Within ωB97M-V//ωB97X-D3(BJ), the gas-phase dissociation HNO3⁺ (in loosely held pieces) → NO3 + H⁺ (parent molecule: nitric acid) (remark: not checked against measurements) is found to have a 0 K dissociation energy of 6.66 eV.

Within harmonic transition-state theory on r2SCAN+rVV10//rev-vdW-DF2, the reaction SiClF3* → SiF3* + Cl* on Si-terminated tetragonal MoSi2(112) (remark: the same calculation in rev-vdW-DF2 missed its lab check on barriers) is found to have a log10(kf/s⁻¹) at 200 °C of 4.9, a log10(kf/s⁻¹) at 300 °C of 6.2, a log10(kf/s⁻¹) at 400 °C of 7.0, a common logarithm of the rate constant of the back reaction in s⁻¹ per site, at 300 °C and unit coverages of -4.7 and a log10 of the reaction probability per gas-surface collision at 300 °C of -7.1.

the bcc Mo(001) / Si-terminated C11b MoSi2(001) junction (ordered bottom → top, strained ≤0.8%, close-packed directions in parallel) was studied in DFT-r2SCAN (remark: an idealized interface), where its interplanar distance across the Mo/MoSi2 interface (Mo lower, MoSi2 upper) equals 1.10 angstrom, its d_min(Mo–Si) across the lower Mo/upper MoSi2 interface equals 2.50 angstrom and its shortest Mo-Mo distance (between the lower Mo and the upper MoSi2) equals 3.35 Å.

Al on Os's site in Os2Al3 (I4/mmm) was studied in r2SCAN + dilute-defect thermodynamics (remark: not checked against measurements), where its effective energy of formation of the defect at low temperature, stoichiometric crystal equals 1.32 eV.

an isolated pair of neutral Zn and Ta atoms (lowest electronic state found, relative to the separate atoms) was studied in scalar-relativistic PBE0 (remark: not checked against measurements; lacks spin-orbit coupling, which matters here), where its interatomic potential at 1 Å equals 158.0 eV, its interatomic potential at 1.1 Å equals 99.18 eV, its interatomic potential at 1.2 Å equals 63.19 eV, its interatomic potential at 1.3 Å equals 40.92 eV, its interatomic potential at 1.4 Å equals 26.93 eV and its interatomic potential at 1.5 Å equals 17.95 eV.

The etch step (*O)3Hf(OH) + HCl(g) → (*O)3HfCl + H2O(g) (HCl replacing OH; Hf in place of the reacting Si atom) on hydroxylated (101) face of α-cristobalite (SiO2) bearing 4.9 Q³ silanols per nm² (cell area 1.63 nm²) was studied in RPBE//r2SCAN+rVV10 (remark: not checked against measurements), where its E(separated products) − E(separated reactants) equals -0.44 eV, its energy change on forming the adsorbed products from the separated reactants equals -0.73 eV and its desorption energy of the gas-phase product equals 0.30 eV.

Within scalar-relativistic MP2, the isolated neutral Ni–Mo diatomic system (unrestricted formalism, lowest electronic state obtained) (remark: unlike r2SCAN's) is found to have an excess of α over β electrons at an interatomic distance of 2.2 Å of 6.

Within transition-state theory on ωB97M-V//r2SCAN+rVV10, the reaction [C2F3O2]* + MoO2Cl2 → Cl* + [C2F3O2]MoO2Cl at a full inhibitor layer of CF3COOH (bound by CF3COOH + NH2* → C2O2F3* + NH3; 3.4 per nm²), less one molecule per cell, on a-Si3N4 slab terminated by NH2 (4.3 nm⁻²) and NH (4.3 nm⁻²) (1.16 nm² periodic slab, gas held at 10 Pa) (remark: not checked against measurements; its edge-sharing tetrahedra may be unusually reactive; one patch of a glass that a learned potential made; the slab has a lower form; with estimated vibrations) is found to have a common logarithm of the net per-site reaction rate in s⁻¹ at 250 °C, competition from other reactions ignored of -10.1, a common logarithm of the net per-site reaction rate in s⁻¹ at 400 °C, competition from other reactions ignored of -8.0 and a common logarithm of the net per-site reaction rate in s⁻¹ at 550 °C, competition from other reactions ignored of -6.7.

Within RPBE on rescaled rev-vdW-DF2 geometries, Zn in place of one Si atom in the top plane of the Si-terminated NiSi2(111) surface (remark: the same calculation in rev-vdW-DF2 missed its lab check on pure metals) is found to have an energy to replace one silicon atom with zinc using the elemental solids as reservoirs of -0.05 eV and a segregation energy E_seg with respect to the same type of site at a depth of 4.6 Å (negative if this site is favoured) of 0.20 eV.

Within DFT-r2SCAN, Si-site S (S(Si)) in FeSi-type cobalt monosilicide (remark: not checked against measurements) is found to have a minimum principal component of the elastic dipole tensor (positive = expansive) of -0.6 eV, an intermediate principal elastic dipole component (sign convention: positive = expansive) of 2.4 eV and a largest principal value of the elastic dipole tensor (positive for lattice expansion) of 2.4 eV.

a 5-layer stack of MoS2 in AbA CaC AbA BcB CbC stacking (stacking listed bottom to top, anions in uppercase) was studied in r2SCAN+rVV10, where its lattice constant set equal to that of the freestanding monolayer equals 3.171 angstrom.

Within PBE0-D3(BJ)//ωB97X-D3(BJ), cleavage of the PHCl–Cl bond in gas-phase PHCl2 (remark: not checked against measurements) is found to have an energy required to break the bond at T = 0 K of 3.31 eV.

tetragonal (P42/nmc) HfO2 with Gd on 6.25% of the cation sites and compensating vacancies on 1.56% of the O sites (clamped to the polar phase's (001) plane at +3% biaxial strain, in its own lowest orientation, one quasi-random Hf30Gd2O63 cell) was studied in r2SCAN+rVV10 (remark: the tetragonal cell is distorted, and is tetragonal only on average), where its volumetric mass density equals 9.801 g/cm3 and its effective IR-active phonon frequency equals 255 cm-1.

the gas-phase reaction HfMe4 + H2S → HfMe3(SH) + CH4 was studied in transition-state theory on r2SCAN-D4//PBE0-D3(BJ) (remark: not checked against measurements; the barrier from the reactants' complex may be much higher), where its common logarithm of the pseudo-unimolecular rate constant in s⁻¹ at 200 °C with the co-reactant at 100 Pa equals 1.5, its common logarithm of the pseudo-unimolecular rate constant in s⁻¹ at 300 °C with the co-reactant at 100 Pa equals 1.8 and its common logarithm of the pseudo-unimolecular rate constant in s⁻¹ at 400 °C with the co-reactant at 100 Pa equals 2.1.

The etch step (*Si)SiF3 + HF(g) + H2O(g) → *SiH + H2O(g) + SiF4(g) (HF breaking the last Si-Si back bond, with H2O as the proton's relay; once the site has reacted with 2 HF) on Si0.5Ge0.5(100) (2×1) reconstruction with one H on each atom of the dimers (Si site starting with three Si–F bonds (1.58, 1.59, 1.59 Å) and one Si–Si bond (2.33 Å), 1.22 nm² periodic cell) was studied in HSE06-D3(BJ)//r2SCAN+rVV10 (remark: not checked against measurements; one random arrangement of the alloy), where its initial-state coadsorption energy E_coads for both molecules (negative values indicate binding) equals -0.71 eV, its E_rxn, isolated reactants to isolated products equals -1.32 eV, its energy of the adsorbed product state with respect to the separated reactants equals -1.84 eV and its ΔE_des for both gaseous products equals 0.52 eV.

Si-site Ge (Ge(Si)) in zirconium disilicide (Cmcm, No. 63) (Wyckoff 4c site of Si, shortest interatomic distance 2.39 Å (to Si)) was studied in DFT-PBEsol (remark: not checked against measurements), where its formation energy above that of the most favorable Ge site, at the Zr-rich extreme where the formation energy of a native defect falls to zero equals 0.07 eV, its formation energy above that of the most favorable Ge site, at the Si-rich extreme where the formation energy of a native defect falls to zero equals 0.14 eV and its formation energy relative to the most stable Ge site, at the midpoint of the chemical potential range equals 0.07 eV.

Within PBEsol on rescaled r2SCAN geometries, a free-standing 1.72 nm thick (110) film of PtAl (P213) (30 atomic layers, both faces Al-terminated and cut 0.65 Å above the next Al/Pt layer, 300 K, current along [001]) (remark: not checked against measurements) is found to have a Sharvin conductance per width GSh/W at a Fermi-level offset of -0.2 eV of 6.90 G₀/nm, a Sharvin conductance per width GSh/W at a Fermi-level offset of -0.1 eV of 6.99 G₀/nm, a Sharvin conductance per width GSh/W at a Fermi-level offset of +0.1 eV of 7.08 G₀/nm and a Sharvin conductance per width GSh/W at a Fermi-level offset of +0.2 eV of 6.36 G₀/nm.

The reaction Si-O + H2O → Si-OH + H-O of one molecule with one Si-O bond in amorphous Zn2SiO4 (at one 1.62 Å bond picked as typical, with the attacked Si bonded to 4 O, and the leaving O to 1 Si and 2 Zn at angles of 120° and 141° to the bond) was studied in PBE0-D3(BJ) on r2SCAN+rVV10 geometries (remark: barely checked against measurements; a learned potential made the glass; other bonds change too; probably about 0.2 eV too low, to judge by coupled cluster on molecules; the search is unsure in glasses with a metal; the highest of 2 saddles; includes the molecule's move from another atom, where it may react more easily; the attacked bond doesn't fully break), where its activation energy relative to the molecule's lowest-energy state next to the bond equals 0.53 eV.

Within optB86b-vdW, an antiparallel bilayer of CdBr2 on InSe midway between AbbA BaC and AbbA CbA stacking (stacking order: bottom → top, anions: uppercase, in-plane lattices: strained to match) (remark: not checked against measurements) is found to have an electrostatic potential jump from the vacuum below to the vacuum above of 59.2 mV.

Within HSE06-D3(BJ)//r2SCAN+rVV10, the reaction O-H* + Mo(C6H6)2 → O-Mo(C6H6)(C6H6·H)* on Cu2O(100) with 5.6 bridging OH/nm² (model of native copper oxide) (surface cell area 1.43 nm²) (remark: r2SCAN+rVV10 missed its lab check on barriers; a lower path may exist; a structure isn't fully relaxed) is found to have a TS energy relative to separated reactants of 0.76 eV.

the elementary step CH3NCH2* + O* → CH3NCH* + OH* on Cu(111) was studied in RPBE//rev-vdW-DF2 (remark: not checked against measurements), where its ΔrE for separately adsorbed species equals -0.01 eV.

An O atom (bonded to 2 In and 2 Ga; 3.69 Å from the defect) at interstitial H (charge +1; as a hydroxyl; nearest metals Ga at 2.5 Å, Zn at 2.7 Å, In at 2.8 Å, Ga at 3.4 Å and Ga at 3.4 Å) in amorphous mixed oxide of indium, gallium and zinc in the atomic proportions 1:3:2 was studied in LAK on r2SCAN geometries (remark: such values missed their lab check; a learned potential made the glass), where its C_Q(¹⁷O) equals 1.21 MHz.

Within TASK on r2SCAN geometries, SiGe (F-43m) with B on 3.12% of the Si sites (7.3×10²⁰ cm⁻³) (ordered alloy, periodic array of neutral dopants, at the undoped r2SCAN lattice, no spin-orbit coupling) (remark: not checked against measurements) is found to have a valence band maximum minus Fermi energy for the pristine crystal with an equal number of holes in the rigid-band picture of 0.329 eV and a N(EF) of the undoped host with rigid bands at the same hole concentration of 3.6e+21 per eV per cm³.

the aqueous cleavage of the Si-O bond of SiH2(SiH3)-OH (a cluster model of silicon) by HF2⁻ (with 3 extra explicit water molecules and 1 M etchant, via an associative route) was studied in ωB97M-V/C-PCM//B3LYP-D4 (remark: this method missed its lab check), where its Gibbs energy change ΔG for forming the prereaction complex from the separated reactants at 25 °C equals 23.0 kJ/mol, its ΔG‡(TS1) vs. separated reactants (Si–F formation, 25 °C) equals 57.9 kJ/mol, its G_rel of the intermediate (adduct, 25 °C, separated reactants as reference) equals 25.3 kJ/mol, its Gibbs free energy of TS2 (Si–O bond cleavage with 2 H transfers) relative to the separated reactants at 25 °C equals 45.9 kJ/mol and its Gibbs free energy of the product complex relative to the separated reactants at 25 °C equals -3.0 kJ/mol.

the reaction Ir(C2H4)2(acac)* + O* → Ir(C2H4)2* + CH3C(O)2CHC(CH3)O* on Ir(211) (acac: acetylacetonate) was studied in RPBE//rev-vdW-DF2 (remark: only an estimate, as no saddle converged), where its activation energy Ea (reference: reactants adsorbed separately) equals 2.40 eV.

Within optB88-vdW//r2SCAN+rVV10, an inhibitor layer of butyltrihydroxysilane (bound by Si(nBu)(OH)3 → SiC4H11O3* + ½ H2) on bare TiN(100) slab (surface cell area 1.78 nm²) (remark: r2SCAN+rVV10 missed its lab check on layers' densities and losses; its electronic state is in doubt) is found to have an incremental reaction energy per molecule from 0 to 0.6 molecules per nm² of -2.54 eV, an incremental reaction energy per molecule from 0.6 to 1.1 molecules per nm² of -3.25 eV, an incremental reaction energy per molecule from 1.1 to 1.7 molecules per nm² of -3.12 eV, an incremental reaction energy per molecule from 1.7 to 2.2 molecules per nm² of -3.18 eV, an incremental reaction energy per molecule from 2.2 to 3.4 molecules per nm² of -2.86 eV and an incremental reaction energy per molecule from 3.4 to 3.9 molecules per nm² of -3.08 eV.

gaseous Zn(NiPr2) (name: (diisopropylamido)zinc) was studied in ωB97M-V//ωB97X-D3(BJ) (remark: not checked against measurements; a ground state's spin is unsure; the ion is at best metastable), where its ionization energy (adiabatic) equals 6.97 eV.

Within PBE0-D3(BJ)/SMD//B3LYP-D4 with no outer waters, the aqueous conversion of [Hg(C2O4)(H2O)3] (distorted square pyramidal, singlet, ligand bound by 2 carboxyl O) to [Hg(C2HO4)(OH)] (linear, singlet, ligand bound by 1 carboxyl O, protonated at carboxyl O) (balanced by liquid water; ligand, in any protonation state: oxalate) (remark: not checked against measurements) is found to have a ΔG⦵ at 25 °C of -19.1 kJ/mol.

PH3/fluorinated β-Ga2O3(010) (F_t 2.9 nm⁻², F_br 8.7 nm⁻²) (undissociated, 0.73 molecules/nm²) was studied in HSE06-D3//r2SCAN+rVV10 (remark: not checked against measurements; the surface is metastable, as it has a lower form; a bond of the surface opens), where its adsorption energy, negative when adsorption is favourable equals -1.50 eV.

perovskite (SrTiO3)_8 containing 1 Ti-site Ta and 1 O-site N (most stable configuration found, fully relaxed, P1 symmetry, pseudocubic a ≤ b ≤ c) was studied in PBEsol on r2SCAN+rVV10 geometries (remark: not checked against measurements), where its average Born effective charge of Sr along the a axis equals 2.53 e, its mean Born charge of strontium in the b direction equals 2.53 e, its Born effective charge along c averaged over all Sr ions equals 2.56 e, its average Born effective charge of Ti along the a axis equals 7.06 e, its mean Born charge of titanium in the b direction equals 7.03 e and its Born effective charge along c averaged over all Ti ions equals 6.90 e.

the (321) twin boundary in θ-CuAl2 was studied in RPBE (remark: not checked against measurements), where its grain boundary formation energy equals 0.367 J/m^2.

Within PBEsol on r2SCAN geometries, an added Sn atom in a-Si3N4 (Fermi level in the centre of the gap) (remark: not checked against measurements; a learned potential made the glass; no lower charge was tried; the guest binds to a flaw of the glass in some cells; this method may prefer other sites) is found to have an equilibrium charge state of 0.00 e.